DFT results

r2SCAN+rVV10 with HSE06 band edges gives a v$_{\mathrm{V}}$ center in αII-vanadyl phosphate (remark: further charges may be stable) a zero-phonon line energy E$_{ZPL}$ for capture of an electron by the defect with charge 0 of 1.63 eV, a Franck-Condon shift d$_{FC}$ for capture of an electron by a center of charge 0 of 0.86 eV, a photoluminescence peak energy for radiative recombination of a conduction-band electron with the defect in charge state 0 of 0.77 eV and an emission linewidth at room temperature for electron capture by the 0 charge state of 0.67 eV.
r2SCAN with HSE06 band edges gives a V$_{\mathrm{Ag}}$ center in Ag$_{2}$Al$_{2}$TeS$_{3}$ (space group C2, no. 5) (remark: further charges may be stable) a zero-phonon line energy E$_{ZPL}$ for capture of an electron by the defect with charge 0 of 2.05 eV, a Franck-Condon shift d$_{FC}$ for capture of an electron by a center of charge 0 of 0.25 eV, an average vibrational quantum for electron capture by a centre of charge 0 of 35 meV, a HR factor S, lower limit (e⁻ capture, charge state 0) of 7.2, a classical nonradiative multiphonon (NMP) barrier for electron capture in charge state 0 of 3.18 eV and a photoluminescence peak energy for radiative recombination of a conduction-band electron with the defect in charge state 0 of 1.80 eV.
r2SCAN with HSE06 band edges gives F on O's site in Li4Ca(BO3)2 (space group Pnnm) (site 4g at 0.25 0.86 0) (remark: further charges may be stable) a ZPL energy for hole capture by the -1 charge state of 4.77 eV, a Franck-Condon shift d$_{FC}$ for capture of a hole by a center of charge -1 of 2.58 eV, a ⟨ħω⟩ (h⁺ capture, initial q = -1) of 82 meV, a HR factor S, lower limit (h⁺ capture, charge state -1) of 31.4, a classical barrier for nonradiative hole capture in charge state -1 of 0.47 eV and a luminescence band maximum for radiative capture of a hole by the defect with charge -1 of 2.20 eV.
HSE06 gives substitutional vanadium on the Ta site in ferroelectric strontium bismuth tantalate a zero-phonon line energy E$_{ZPL}$ for capture of an electron by the defect with charge 0 of 1.89 eV, a Franck-Condon shift d$_{FC}$ for capture of an electron by a center of charge 0 of 1.25 eV, an average vibrational quantum for electron capture by a centre of charge 0 of 83 meV, a HR factor S, lower limit (e⁻ capture, charge state 0) of 15.1 and a classical nonradiative multiphonon (NMP) barrier for electron capture in charge state 0 of 0.08 eV.
r2SCAN+rVV10 with HSE06 band edges gives Ga on Be's site in alpha-BeCl2 (space group Ibam) a zero-phonon line energy E$_{ZPL}$ for capture of an electron by the defect with charge +1 of 4.17 eV, a Franck-Condon shift d$_{FC}$ for capture of an electron by a center of charge +1 of 1.62 eV, an average vibrational quantum for electron capture by a centre of charge +1 of 38 meV, a HR factor S, lower limit (e⁻ capture, charge state +1) of 42.6, a classical nonradiative multiphonon (NMP) barrier for electron capture in charge state +1 of 1.01 eV and a photoluminescence peak energy for radiative recombination of a conduction-band electron with the defect in charge state +1 of 2.55 eV.
r2SCAN with HSE06 band edges predicts that Bi on N's site in Mg3BiN (space group Pm-3m) has a zero-phonon line energy E$_{ZPL}$ for capture of an electron by the defect with charge +1 of 1.03 eV, a Franck-Condon shift d$_{FC}$ for capture of an electron by a center of charge +1 of 0.28 eV, an average vibrational quantum for electron capture by a centre of charge +1 of 32 meV, a HR factor S, lower limit (e⁻ capture, charge state +1) of 8.8, a classical nonradiative multiphonon (NMP) barrier for electron capture in charge state +1 of 0.50 eV and a photoluminescence peak energy for radiative recombination of a conduction-band electron with the defect in charge state +1 of 0.75 eV.
r2SCAN with HSE06 band edges gives a V$_{\mathrm{Ba}}$ center in BaMg$_{3}$TiN$_{4}$ (space group Cm, no. 8) a zero-phonon line energy E$_{ZPL}$ for capture of an electron by the defect with charge -1 of 2.42 eV, a Franck-Condon shift d$_{FC}$ for capture of an electron by a center of charge -1 of 0.50 eV, an average vibrational quantum for electron capture by a centre of charge -1 of 58 meV, a HR factor S, lower limit (e⁻ capture, charge state -1) of 8.7, a classical nonradiative multiphonon (NMP) barrier for electron capture in charge state -1 of 1.82 eV and a photoluminescence peak energy for radiative recombination of a conduction-band electron with the defect in charge state -1 of 1.92 eV.
HSE06 predicts that a Na$_{\mathrm{Al}}$ center in aluminum nitride has a zero-phonon line energy E$_{ZPL}$ for capture of an electron by the defect with charge -1 of 3.75 eV, a Franck-Condon shift d$_{FC}$ for capture of an electron by a center of charge -1 of 0.79 eV, an average vibrational quantum for electron capture by a centre of charge -1 of 78 meV, a HR factor S, lower limit (e⁻ capture, charge state -1) of 10.2, a classical nonradiative multiphonon (NMP) barrier for electron capture in charge state -1 of 2.75 eV and a photoluminescence peak energy for radiative recombination of a conduction-band electron with the defect in charge state -1 of 2.96 eV.
r2SCAN+rVV10 with HSE06 band edges gives a V$_{\mathrm{Cl}}$ center in DyAl$_{3}$Cl$_{12}$ (space group P3$_{1}$12, no. 151) (Wyckoff position 6c at (0.01, 0.18, 0.51)) a ZPL energy for hole capture by the 0 charge state of 3.60 eV, a Franck-Condon shift d$_{FC}$ for capture of a hole by a center of charge 0 of 1.73 eV, a luminescence band maximum for radiative capture of a hole by the defect with charge 0 of 1.87 eV and an emission linewidth at room temperature for hole capture by the 0 charge state of 0.74 eV.
r2SCAN with HSE06 band edges predicts that a Gd$_{\mathrm{Y}}$ center in Y$_{3}$TaO$_{7}$ (space group C222$_{1}$, no. 20) (on the 4a site, fractional coordinates -0.03, 0, 0) (remark: Its formation energy is below zero at every Fermi level, so either the crystal takes up this defect in bulk, or a competing phase that would limit it isn't listed, or that is only the error of Gd's chemical potential) has a ZPL energy for hole capture by the -2 charge state of 4.05 eV, a Franck-Condon shift d$_{FC}$ for capture of a hole by a center of charge -2 of 1.02 eV, a ⟨ħω⟩ (h⁺ capture, initial q = -2) of 53 meV, a HR factor S, lower limit (h⁺ capture, charge state -2) of 19.1, a classical barrier for nonradiative hole capture in charge state -2 of 2.25 eV and a luminescence band maximum for radiative capture of a hole by the defect with charge -2 of 3.03 eV.
r2SCAN with HSE06 band edges gives Al on Mg's site in Cu2MgSiSeS3 (space group Cm) a ZPL energy for hole capture by the 0 charge state of 2.22 eV, a Franck-Condon shift d$_{FC}$ for capture of a hole by a center of charge 0 of 0.37 eV, a ⟨ħω⟩ (h⁺ capture, initial q = 0) of 32 meV, a HR factor S, lower limit (h⁺ capture, charge state 0) of 11.8, a classical barrier for nonradiative hole capture in charge state 0 of 2.29 eV and a luminescence band maximum for radiative capture of a hole by the defect with charge 0 of 1.85 eV.
r2SCAN with HSE06 band edges gives a Pt$_{\mathrm{i}}$ center in B-tantala (remark: further charges may be stable) a zero-phonon line energy E$_{ZPL}$ for capture of an electron by the defect with charge +1 of 2.38 eV, a Franck-Condon shift d$_{FC}$ for capture of an electron by a center of charge +1 of 1.15 eV, an average vibrational quantum for electron capture by a centre of charge +1 of 50 meV, a HR factor S, lower limit (e⁻ capture, charge state +1) of 23.2, a classical nonradiative multiphonon (NMP) barrier for electron capture in charge state +1 of 0.33 eV and a photoluminescence peak energy for radiative recombination of a conduction-band electron with the defect in charge state +1 of 1.23 eV.